First-principles data

We ran r2SCAN+rVV10 on the band of the bend of OH bonded to Hf and Si (the lower in wavenumber of 2 such; one mode per cell) at the reacting site before the step Hf-O-H* + InMe3 → Hf-O-InMe2* + CH4 (earlier: HfCl4 binds at O-H and loses Cl as HCl, then H2O replaces the grafted group's Cl with OH, releasing HCl (three times)) on α-cristobalite SiO2(101) with 4.9 single silanols per nm² (1.6 nm² cell) (remark: not checked against measurements; less sure, as it couples to atoms that were held) and found that its infrared intensity (per cell, field normal to the surface) is 16 km/mol.
We ran r2SCAN+rVV10 on the band of the O-H stretch of OH bonded to two Al (one mode per cell) at the reacting site after the step O-H* + Ru(EtCp)2 → O-Ru(EtCp)* + EtCpH on hydroxylated α-Al2O3(0001), with 15.3 bridging OH per nm² (1.4 nm² cell) (remark: not checked against measurements; the product may have lower forms) and found that its infrared intensity (per cell, field normal to the surface) is 6.3 km/mol.
When the band of the umbrella of CH3 bonded to three Ru (one mode per cell) at the reacting site after the step AlMe2(OiPr) → AlMe(OiPr)* + Me* on clean Ru(0001) surface (1.0 nm² cell) is calculated with DFT (PBEsol) (remark: not checked against measurements; the product may have lower forms), the infrared intensity (per cell, field normal to the surface) is 14 km/mol.
We ran DFT (PBEsol) on the band of the skeletal bend at CH bonded to two C and Ru (mixed with the antisymmetric Ru-C stretch of CH bonded to two C and Ru; one mode per cell) at the reacting site after the step N-H* + Ru(EtCp)(dmpd) → N-Ru(EtCp)* + Hdmpd (dmpd = 2,4-dimethylpentadienyl) on (0001) surface of β-Si3N4 bearing 6.0 NH2 and 6.0 NH per square nanometer (1.5 nm² cell) (remark: not checked against measurements; the product may have lower forms) and found that its infrared intensity (per cell, field normal to the surface) is 0.7 km/mol.
We ran rev-vdW-DF2 on the band of the antisymmetric N-H stretch of NH2 bonded to Si (3 modes per cell) at the reacting site before the step N-H* + SiMe3(NMe2) → N-SiMe3* + HNMe2 on fully passivated Si(100)-2×1 with one NH2 on each dimer atom along one side of the row and one H on each along the other (1.2 nm² cell) (remark: not checked against measurements) and found that its infrared intensity (per cell, field normal to the surface) is 2.6 km/mol.
When the band of the bend of SiH bonded to two Ge and Si (2 modes per cell) at the reacting site after the step SiH2Cl2(g) → SiHCl2* + H* (at the two atoms of one dimer (bare Si and bare Si)) on clean Si0.25Ge0.75(001) with the 2×1 reconstruction (2.5 nm² cell) is calculated with DFT (PBEsol) (remark: not checked against measurements; the product may have lower forms), the infrared intensity (per cell, field normal to the surface) is 0.9 km/mol.
When the band of the O-H stretch of hydrogen-bonded OH bonded to Ga and In (one mode per cell) at the reacting site before the step O-H* + O-AlCl2* → (O)2AlCl* + HCl (earlier: AlCl3 monomer binds at O-H and loses Cl as HCl) on amorphous InGaZnO4 with 6.9 OH per nm² (1.2 nm² cell) is calculated with DFT (PBEsol) (remark: not checked against measurements; one small patch, and a learned potential made the glass; other bonds also changed, which the equation doesn't show; rough, from few k-points), the infrared intensity (per cell, summed over both in-plane directions) is 2300 km/mol.
When the band of the antisymmetric La-O stretch of O bonded to three La and Mo (mixed with the La-O stretch of O bonded to La and Mo; 2 modes per cell) at the reacting site after the step MoO2Cl2 → MoO2Cl* + Cl* on bare hexagonal La2O3(0001) (1.2 nm² cell) is calculated with DFT (PBEsol) (remark: not checked against measurements; the product may have lower forms; less sure, as it couples to atoms that were held), the infrared intensity (per cell, field normal to the surface) is 0.1 km/mol.
We ran r2SCAN+rVV10 on the band of the Hf-Cl stretch of Cl bonded to Hf (2 modes per cell) at the reacting site after the step O-HfCl3* + H2O → O-HfCl2(OH)* + HCl (earlier: HfCl4 binds at O-H and loses Cl as HCl) on hydroxylated (-111) surface of monoclinic HfO2 with 2.3 terminal OH/nm² and 2.3 bridging OH/nm² (1.3 nm² cell) (remark: not checked against measurements; the product may have lower forms; less sure, as it couples to atoms that were held) and found that its infrared intensity (per cell, field normal to the surface) is 35 km/mol.
When the band of the Al-O stretch of O bonded to Al, C and two Mo (mixed with the skeletal bend at O bonded to Al, C and two Mo; skeletal bend at Mo bonded to Al, 10 Mo and O; the higher in wavenumber of 2 such; one mode per cell) at the reacting site after the step AlMe2(OiPr) → AlMe(OiPr)* + Me* on clean Mo(110) surface (1.1 nm² cell) is calculated with rev-vdW-DF2 (remark: not checked against measurements; the product may have lower forms), the infrared intensity (per cell, field normal to the surface) is 0.3 km/mol.
When the band of the symmetric N-C stretch of CH3 bonded to N (one mode per cell) at the reacting site after the step Ge-H* + SiMe3(NMe2) → Ge-NMe2* + SiHMe3 on H–Ge(100)(2×1) with one Ge–H bond per dimer atom (1.3 nm² cell) is calculated with DFT (PBEsol) (remark: not checked against measurements; the product may have lower forms), the infrared intensity (per cell, field normal to the surface) is 17 km/mol.
We ran r2SCAN+rVV10 on the band of the O-H stretch of weakly hydrogen-bonded OH bonded to two Zr (2 modes per cell) at the reacting site after the step O-H* + HfCl4 → O-HfCl3* + HCl on (001) facet of monoclinic ZrO2 hydroxylated to 7.5 bridging OH sites per nm² (1.1 nm² cell) (remark: not checked against measurements; the product may have lower forms) and found that its infrared intensity (per cell, field normal to the surface) is 71 km/mol.
When the band of the umbrella of CH3 bonded to N (mixed with the antisymmetric deformation of CH3 bonded to Si; 2 modes per cell) at the reacting site after the step SiMe3(NMe2) → SiMe3* + NMe2* on bare InAs(110) (1.6 nm² cell) is calculated with DFT (PBEsol) (remark: not checked against measurements; the product may have lower forms), the infrared intensity (per cell, field normal to the surface) is 3.4 km/mol.
When the band of the scissor of NH2 bonded to Hf (mixed with the scissor of NH2 bonded to Al; 3 modes per cell) at the reacting site before the step N-H* + N-Hf(NH2)3* → (N)2Hf(NH2)2* + NH3 (earlier: HfCl4 binds at N-H and loses Cl as HCl, then NH3 replaces the grafted group's Cl with NH2, releasing HCl (three times)) on AlN(10-10), with one NH2 on each top Al and one H on each top N (0.9 nm² cell) is calculated with r2SCAN+rVV10 (remark: not checked against measurements), the infrared intensity (per cell, field normal to the surface) is 35 km/mol.
We ran DFT (PBEsol) on the band of the symmetric Ge-H stretch of GeH3 bonded to Si (2 modes per cell) at the reacting site after the step Ge2H6(g) → GeH3* + GeH3* (at the two atoms of one dimer (bare Si and bare Si)) on Si0.5Ge0.5(001) slab with 2×1 reconstruction and H passivation of the remaining surface sites (2.5 nm² cell) (remark: not checked against measurements; the product may have lower forms; rough, from few k-points) and found that its infrared intensity (per cell, summed over both in-plane directions) is 110 km/mol.